With r2SCAN+rVV10, we obtain for K4Zn3Sb3 [R3m] a heat of formation of -0.4 eV per atom.
With r2SCAN, we obtain for Rb3AuO [Cmcm] (spin-restricted) a heat of formation of -0.8 eV per atom.
Calculations on Lu3Pd3Tl2Ga [Amm2] with r2SCAN yield a heat of formation of -0.8 eV per atom.
Calculations on Li3Ta2S4Cl [R-3m] with r2SCAN yield a heat of formation of -1.6 eV per atom.
With PBE, we obtain for Mg2MnH7 [Cmcm] a heat of formation of -0.2 eV per atom.
With r2SCAN, we obtain for Mn5P3N8 [P1] a heat of formation of -0.5 eV per atom.
With r2SCAN, we obtain for Na2Ti2Bi2O [I4/mmm] a heat of formation of -1.1 eV per atom.
With r2SCAN+rVV10, we obtain for TiNb2Br6 [P1] a heat of formation of -1.1 eV per atom.
Calculations on ordered Zr0.5Ti0.5Fe2 [P-3m1] with r2SCAN yield a heat of formation of -0.2 eV per atom.
Calculations on MoCrBH [P4/mbm] with r2SCAN yield a heat of formation of -0.1 eV per atom.
Calculations on ZrH [Fd-3m] with r2SCAN yield a heat of formation of -0.4 eV per atom.
Calculations on KCuGaF6 [P-421m] with r2SCAN yield a heat of formation of -2.6 eV per atom.
Calculations on AgYTe2 [P-3m1] with r2SCAN+rVV10 yield a heat of formation of -1.1 eV per atom.
Calculations on CsH [P63/mmc] with r2SCAN+rVV10 yield a heat of formation of -0.2 eV per atom. In the lab, CsH (Fm-3m) shows a formation enthalpy of -12 kcal/mol (298 K).
Calculations on UB3C3 [Pm-3n] with r2SCAN yield a heat of formation of 0.0 eV per atom.
With r2SCAN+rVV10, we obtain for RbFeAs [P4/nmm] a heat of formation of -0.3 eV per atom.
Calculations on KHg2In2 [I4/mmm] with r2SCAN yield a heat of formation of -0.2 eV per atom.
With r2SCAN, we obtain for Ag2CoF6 [Pc] a heat of formation of -1.7 eV per atom.
With r2SCAN, we obtain for LaB2N3 [P63/mcm] a heat of formation of -1.5 eV per atom.
Calculations on BaCo2O4 [I-4] with r2SCAN+U yield a heat of formation of -1.6 eV per atom.
Calculations on ordered Sr0.5Ca0.5F2 [Pmn21] with r2SCAN yield a heat of formation of -4.2 eV per atom.
With PBE, we obtain for Y2Hf4O11 [P1] a heat of formation of -3.5 eV per atom.
Calculations on AlB3O6 [P63/mmc] with PBE yield a heat of formation of -2.5 eV per atom.
Calculations on vacancy-ordered double perovskite Cs2SnCl6 with PBE yield a heat of formation of -1.6 eV per atom.
Calculations on TlAlI4 [I-4] with r2SCAN+rVV10 yield a heat of formation of -0.7 eV per atom.
Calculations on Sr2Co2O5 [Pmc21] with HSE06 yield a heat of formation of -2.1 eV per atom.
Calculations on BaLaCuTeSe2 [Cmcm] with HSE06 yield a heat of formation of -1.7 eV per atom.
Calculations on CaRuP [P4/nmm] with r2SCAN yield a heat of formation of -0.9 eV per atom.
Calculations on NpOF3 [R3m] with r2SCAN+D4 yield a heat of formation of -3.6 eV per atom.
Calculations on CaLu2S4 [Pnma] with r2SCAN yield a heat of formation of -2.4 eV per atom.
With r2SCAN+U, we obtain for RbCo(SO4)2 [P-1] a heat of formation of -1.6 eV per atom.
Calculations on Cr2H3(NH2)3 [Cmm2] with r2SCAN+rVV10 yield a heat of formation of -0.3 eV per atom.